Calculated properties

Task: estimate the DFT (r2SCAN) result for FrLiNd2O4 (space group Cmcm).
Answer: minimum Li–O interatomic distance 1.99 Å, minimum Nd–O interatomic distance 2.34 Å and minimum Fr–O interatomic distance 3.22 Å

Task: estimate the r2SCAN+rVV10 result for Rb2Pt(OH)6 (space group P-3).
Answer: minimum O–H interatomic distance 0.98 Å, minimum Pt–O interatomic distance 2.03 Å and minimum Rb–O interatomic distance 2.88 Å

Q: What does DFT (r2SCAN) give for LaGdOs2P2O2 (space group P4mm)?
A: The minimum Gd–O interatomic distance is 2.28 Å, the minimum Os–P interatomic distance is 2.33 Å and the minimum La–O interatomic distance is 2.37 Å.

Q: What does r2SCAN+U+rVV10 give for ordered MnBr0.5Cl2.5 (space group Amm2)?
A: The minimum Mn–Cl interatomic distance is 2.40 Å and the minimum Mn–Br interatomic distance is 2.55 Å.

Task: estimate the r2SCAN+U result for MgV6O15 (space group Cm).
Answer: minimum V–O interatomic distance 1.56 Å and minimum Mg–O interatomic distance 1.99 Å

Q: What does DFT (r2SCAN) give for Ta5VMo6 (space group Immm)?
A: The minimum V–Mo interatomic distance is 2.73 Å and the minimum Ta–Mo interatomic distance is 2.74 Å.

Task: estimate the DFT (r2SCAN) result for LaCe3Pm2N6 (space group C2/m).
Answer: minimum Ce–N interatomic distance 2.48 Å, minimum Pm–N interatomic distance 2.57 Å and minimum La–N interatomic distance 2.63 Å

Task: estimate the DFT (r2SCAN) result for VFe3Si4 (space group R3).
Answer: minimum Fe–Si interatomic distance 2.26 Å and minimum V–Si interatomic distance 2.38 Å

Q: What does r2SCAN+rVV10 give for Na2ScInBr6 (space group R3)?
A: The minimum Sc–Br interatomic distance is 2.64 Å, the minimum Na–Br interatomic distance is 2.89 Å and the minimum In–Br interatomic distance is 3.10 Å.

Q: What does DFT (r2SCAN) give for Sr3RhAu (space group P21/c)?
A: The shortest Rh–Rh bond length is 2.71 Å, the minimum Sr–Rh interatomic distance is 2.99 Å and the minimum Sr–Au interatomic distance is 3.13 Å.

Task: estimate the DFT (r2SCAN) result for Ta3Zn4 (space group I4/mmm).
Answer: shortest Zn–Zn bond length 2.62 Å and minimum Ta–Zn interatomic distance 2.81 Å

Q: What does DFT (r2SCAN) give for Tl2U3TiO12 (space group R-3m)?
A: The minimum Ti–O interatomic distance is 1.95 Å, the minimum U–O interatomic distance is 1.99 Å and the minimum Tl–O interatomic distance is 3.02 Å.

Q: What does DFT (r2SCAN) give for VNi6Rh2 (space group C2/m)?
A: The shortest Ni–Ni bond length is 2.45 Å and the minimum V–Rh interatomic distance is 2.48 Å.

Q: What does DFT (r2SCAN) give for Ca5CdO6 (space group C2/m)?
A: The minimum Ca–O interatomic distance is 2.37 Å and the minimum Cd–O interatomic distance is 2.41 Å.

Q: What does DFT (r2SCAN) give for Ba2La3Sn4 (space group P21/c)?
A: The shortest Sn–Sn bond length is 3.01 Å, the minimum La–Sn interatomic distance is 3.29 Å and the minimum Ba–Sn interatomic distance is 3.62 Å.

Q: What does r2SCAN+rVV10 give for K2NaIrCl6 (space group I4/m)?
A: The minimum Ir–Cl interatomic distance is 2.35 Å, the minimum Na–Cl interatomic distance is 2.67 Å and the minimum K–Cl interatomic distance is 3.18 Å.

Task: estimate the r2SCAN+rVV10 result for Ag5Br4F (space group R3m).
Answer: minimum Ag–F interatomic distance 2.22 Å and minimum Ag–Br interatomic distance 2.65 Å

Q: What does DFT (r2SCAN) give for Sc6AuIn3 (space group P21/m)?
A: The minimum Sc–Au interatomic distance is 2.67 Å, the minimum Sc–In interatomic distance is 2.94 Å and the shortest Sc–Sc bond length is 3.10 Å.

Task: estimate the r2SCAN+U result for La2CrO5 (space group Pnma).
Answer: minimum Cr–O interatomic distance 1.74 Å and minimum La–O interatomic distance 2.33 Å

Q: What does r2SCAN+rVV10 give for Pb2CuO2Cl2 (space group I4/mmm)?
A: The minimum Cu–O interatomic distance is 1.98 Å, the minimum Pb–O interatomic distance is 2.62 Å and the minimum Cu–Cl interatomic distance is 2.87 Å.

Task: estimate the DFT (r2SCAN) result for Sc3Zn2In4 (space group C2/m).
Answer: minimum Zn–In interatomic distance 2.62 Å and minimum Sc–In interatomic distance 3.09 Å

Task: estimate the DFT (r2SCAN) result for Sr4Th3PuN8 (space group R-3m).
Answer: minimum Pu–N interatomic distance 2.44 Å, minimum Th–N interatomic distance 2.48 Å and minimum Sr–N interatomic distance 2.75 Å

Q: What does DFT (r2SCAN) give for VRuIr6 (space group P4/mmm)?
A: The shortest Ir–Ir bond length is 2.69 Å, the minimum Ru–Ir interatomic distance is 2.70 Å and the minimum V–Ir interatomic distance is 2.70 Å.

Q: What does r2SCAN+rVV10 give for Tl2AgNpCl8 (space group P2/m)?
A: The minimum Ag–Cl interatomic distance is 2.40 Å, the minimum Np–Cl interatomic distance is 2.60 Å and the minimum Tl–Cl interatomic distance is 3.03 Å.

Q: What does DFT (r2SCAN) give for Bi2MgO4 (space group P42/mbc)?
A: The minimum Bi–O interatomic distance is 2.05 Å and the minimum Mg–O interatomic distance is 2.09 Å.

Task: estimate the DFT (r2SCAN) result for NbFeP2 (space group Pnma).
Answer: minimum Fe–P interatomic distance 2.27 Å and minimum Nb–P interatomic distance 2.52 Å

Task: estimate the r2SCAN+rVV10 result for Tl2BaO2 (space group R-3m).
Answer: minimum Tl–O interatomic distance 2.61 Å and minimum Ba–O interatomic distance 2.67 Å

Task: estimate the DFT (r2SCAN) result for Pd2Pt5Sb (space group Pbam).
Answer: minimum Pd–Sb interatomic distance 2.77 Å, minimum Pt–Sb interatomic distance 2.78 Å and shortest Pt–Pt bond length 2.79 Å

Task: estimate the r2SCAN+rVV10 result for K2LiGaBi2 (space group Ibam).
Answer: minimum Ga–Bi interatomic distance 2.82 Å, minimum Li–Bi interatomic distance 2.98 Å and minimum K–Bi interatomic distance 3.51 Å

Q: What does r2SCAN+rVV10 give for Cs3Ce2AcS6 (space group C2/m)?
A: The minimum Ce–S interatomic distance is 2.89 Å, the minimum Ac–S interatomic distance is 2.99 Å and the minimum Cs–S interatomic distance is 3.48 Å.

Q: What does DFT (r2SCAN) give for LiGdP4O12 (space group C2/c)?
A: The minimum P–O interatomic distance is 1.49 Å, the minimum Li–O interatomic distance is 1.95 Å and the minimum Gd–O interatomic distance is 2.32 Å.

Task: estimate the DFT (r2SCAN) result for YCo4Ga (space group F-43m).
Answer: shortest Co–Co bond length 2.46 Å, minimum Co–Ga interatomic distance 2.88 Å and minimum Y–Co interatomic distance 2.88 Å